Calculated properties

MgPd2Al (P4/mmm) by TM -> density of states within about 0.4 eV of the Fermi level 0.371 states/eV per atom
Zn5Se4Te (I-4m2), +1% biaxial strain in the (100) plane by HSE06 -> calculated band gap 1.9 eV
HfTi3Si2C6 (P3m1) by WC -> calculated smallest direct gap 0.822 eV
Mo2Ru (P-3m1) by rev-vdW-DF2 -> density of states within about 0.2 eV of the Fermi level 1.242 states/eV per atom
Gd3CoSn (Pm-3m) by PET-OMat-S (machine-learned potential) -> lowest optical phonon at the zone centre (negative if imaginary) 44.53 cm⁻¹
Rb2NaRhI4Br2 (C2/m) by MS2 -> calculated band gap 1.9 eV
BiSbSe3 (P2/m) by rVV10 -> shear modulus (Hill average) 22.08 GPa, Young's modulus (Hill average) 55.64 GPa, highest zone-centre vibration of the computed cell 181.7 cm⁻¹, energy of mixing from Bi2Se3 and Sb2Se3 in the R-3m structure 1.091 meV/atom, Poisson's ratio (Hill average) 0.260
AlLaZnIn2 (I4mm) by SevenNet-0 (machine-learned potential) (remark: without LO-TO splitting) -> highest zone-center phonon 281 cm⁻¹
Ga2AlP2As (P3m1) by PBEsol -> lowest optical phonon at the zone centre (negative if imaginary) 66.83 cm⁻¹, mean electronic relative permittivity 10.50, long-wavelength refractive index (mean over directions) 3.241
Zr2WTi3 (R-3m) by r²SCAN -> density 7.434 g/cm³, mean distance to the nearest neighbour 2.750 Å, lattice constant a 5.687 Å, lattice constant c 12.20 Å, mean distance from the Ti site to its 6 nearest neighbours 2.767 Å
Al4B2As3Sb3 (P3m1) by PBEsol -> shear modulus (Hill average) 29.48 GPa, Young's modulus (Hill average) 76.87 GPa, elastic constant C11 92.04 GPa, elastic constant C12 45.81 GPa, elastic constant C13 40.83 GPa, elastic constant C33 161.8 GPa
Nb8AsP7 (Cmm2) by LDA -> density of states within about 0.4 eV of the Fermi level 0.283 states/eV per atom
Ti2AuC (R-3m) by MACE-MPA-0 (machine-learned potential) (remark: without LO-TO splitting) -> highest zone-center phonon 467 cm⁻¹
Ga3AlAsBi3 (Pmm2) by PBEsol (remark: metallic, and in good metals electrons carry most of the heat; the lattice part leaves out scattering by electrons, so may be too high) -> lowest optical phonon at the zone centre (negative if imaginary) 31.44 cm⁻¹, mean lattice thermal conductivity at 300 K 7.524 W/(m K), mean lattice thermal conductivity at 300 K with a single isotope of each element 7.550 W/(m K)
Cd3Zn2S4Te (R3m) by r²SCAN -> formation energy -0.8 eV per atom
InB4N5 (Imm2), at 1.5 GPa by r²SCAN -> lattice constant a 2.702 Å, lattice constant b 14.03 Å, lattice constant c 3.869 Å, density 5.166 g/cm³, mean distance to the nearest neighbour 1.623 Å, shortest distance from In to its first shell of neighbours 2.050 Å